* Cs2Rb2AgAuP2 (space group #5): GGA-PBEsol (remark: doubtful) static dielectric constant κ 13.2
* In2Te (space group #12), (001) slab, film thickness 6.2 Å: GGA-PBEsol surface formation energy 0.18 J/m2
* LiAlSi2O6 (space group C222), neutral O vacancy (3-fold site), 40-atom cell: r²SCAN+D3(BJ)-ATM theoretical largest spacing between adjacent energy levels near the Fermi level 4.864 eV, theoretical gap between the highest occupied and lowest unoccupied levels 4.864 eV
* Fe2CoPd3 (space group P4/mmm), (110) surface, 5.6 Å film: vdW-DF-C09 (remark: doubtful) spin polarisation near the Fermi level -75.74 %
* Ca2Pt2In3Sn (space group #8): r²SCAN+SOC average DOS within approximately ±0.4 eV of the Fermi level 0.348 states/eV per atom
* ScIn4AlN6 (space group #5), neutral Sc-on-In antisite (site 4 of 4), 36-atom supercell, elemental reference states: r²SCAN+D3(BJ) (remark: doubtful: it includes the strain energy of another functional's geometry) formation enthalpy -3.53 eV
* BeCdSSe (space group #156): GGA-PBEsol second-order elastic constant C13 42.44 GPa, second-order elastic constant C33 161.2 GPa, second-order elastic constant C44 23.48 GPa, polycrystalline Poisson's ratio ν (Hill average) 0.321, longitudinal wave speed cL in a polycrystal 4.531 km s⁻¹, speed of sound (shear waves, polycrystal) 2.325 km s⁻¹
* Mo4C3Si (space group #25), In-on-Si substitution, substitution level 1/4: MS-PBEl average DOS within approximately ±0.4 eV of the Fermi level 0.394 states/eV per atom
* Ca2AuO2Br (space group #166), (11-20) slab, film thickness 9.4 Å: HSE surface formation energy 0.67 J/m2
* LaPtNi4 (space group #65): AM05 average DOS within approximately ±0.4 eV of the Fermi level 1.206 states/eV per atom, spin polarisation near the Fermi level -19.40 %, maximum local spin moment 0.290 μ_B
* HfS3 (space group P21/m), Sb substituting for S (site 3 of 3), 1 in 24: r²SCAN+D3(BJ)-ATM (remark: doubtful: it includes the strain energy of another functional's geometry) energy of substitution 3.98 eV
* Pd2Si (space group #189), Re-on-Si substitution (site 2 of 2), doped with 16.7% rhenium: rev-vdW-DF2 average DOS within approximately ±0.4 eV of the Fermi level 0.414 states/eV per atom
* LaCoBC (space group #129), (100) slab, film thickness 9.3 Å: PBEsol+DMFT largest persistent d-electron local moment in the paramagnet 0.754 μ_B, largest instantaneous d-electron local moment 1.520 μ_B, quasiparticle mass enhancement 1.781
* VRu4Ge3 (space group I4/mmm), neutral Ru vacancy, 32-atom cell, from the pure elements: r²SCAN formation enthalpy 0.90 eV
* LaAgIn5 (space group #123), Sr-on-La substitution, substitution level 1/4: OFR2 average DOS within approximately ±0.4 eV of the Fermi level 0.454 states/eV per atom
* Be2PN3 (space group #36), Se-on-N substitution (next to 3 Be and 1 P), substitution level 1/18: GGA-PBEsol maximum local spin moment 0.132 μ_B
* Sn7Ge3Si4 (space group #1), neutral Ge vacancy (site 1 of 3), 42-atom supercell: AM05 (remark: doubtful: a label or description may not fit the structure that was computed) average DOS within approximately ±0.4 eV of the Fermi level 0.232 states/eV per atom
* SrCa3Zn2 (space group #99), (110) slab, film thickness 5.3 Å: PET-MAD-S 1.6 (machine-learned potential) surface formation energy 0.55 J/m2
* NaBC (space group #187): GW (G₀W₀@r²SCAN) theoretical Eg 1.07 eV
* InGaAl3Sb5 (space group #8), (010) slab, film thickness 8.8 Å: DFT-LDA (remark: doubtful: it includes the strain energy of another functional's geometry) surface formation energy 0.68 J/m2
* LuTeH (space group P-6m2): r²SCAN+D3(BJ)-ATM+SOC volume 18.0 Å³ per atom
* K2NbRuO6 (space group #225): r²SCAN+SOC average DOS within approximately ±0.4 eV of the Fermi level 0.480 states/eV per atom
* Sn4Sb2TeSe (space group Fmm2): r²SCAN average DOS within approximately ±0.4 eV of the Fermi level 0.412 states/eV per atom
* HfZr2Ga2 (space group #127): SevenNet-l3i5 (machine-learned potential) shear modulus (VRH average) 32.02 GPa, Hill Young's modulus EH 88.38 GPa, second-order elastic constant C11 172.0 GPa, second-order elastic constant C12 113.2 GPa, second-order elastic constant C13 106.2 GPa, second-order elastic constant C33 129.6 GPa
* B-Nb2O5 (space group #15), Pt-on-Nb substitution, substitution level 1/8: HSE a-axis length 12.73 angstrom, cell length b 4.894 angstrom, unit-cell parameter c 5.529 angstrom, mean dopant-site bond length (CN = 6) 1.977 angstrom, relative change in volume per atom -0.833 %
* YGa3 (space group #166): r²SCAN a-axis length 6.246 angstrom, unit-cell parameter c 20.36 angstrom
* Co3ZnC (space group #166), In-on-Zn substitution, substitution level 1/7: r²SCAN (remark: doubtful: the cells may be in different spin or electronic states, so their differences needn't come from the stated change) a-axis length 5.314 angstrom, unit-cell parameter c 6.484 angstrom, mean dopant-site bond length (CN = 12) 2.709 angstrom, relative change in volume per atom -0.571 %
* Sr2MgPd4Si3 (space group P-4m2), Pb substituting for Si (4-fold site), 1 in 12: HSE average DOS within approximately ±0.4 eV of the Fermi level 0.410 states/eV per atom
* Sc4Rh3Cu (space group #123), (110) slab, film thickness 9.0 Å: GGA-PBEsol work function 3.94 eV
* PdAu3 (space group P63/mmc), (10-10) surface, 9.8 Å film: HSE average DOS within approximately ±0.2 eV of the Fermi level 0.246 states/eV per atom
* Ca3Mg6Sb2PAs3 (space group #157): DFT-LDA (remark: doubtful: it includes the strain energy of another functional's geometry) mixing energy relative to CaMg2PAs and CaMg2SbAs in the P3m1 structure 3.636 meV atom⁻¹
* In8Te2Se3S3 (space group #8), two-dimensional (2D) nanosheet, number of layers: 1: DFT-LDA (remark: doubtful) ionisation energy 5.50 eV